[r2SCAN+rVV10] BrCsGeI2 [Pc]: ΔEf = -1.03 eV/atom
[DFT-r2SCAN] LiLa2SbO6 [C2/m]: ΔEf = -2.85 eV/atom